First-principles data

| crystal | symmetry | method | V/N [A^3/atom] |
|---|---|---|---|
| Ga5P2As3 | Imm2 | r2SCAN | 21.7 |
| rhombohedral YLuAsBi | No. 160 | PET-OMAD-S (machine-learned potential) | 26.3 |
| antifluorite Mg2Ge | Fm-3m | PBE | 22.0 |
| tetragonal BaSrTiO4 | No. 107 | PBEsol | 14.3 |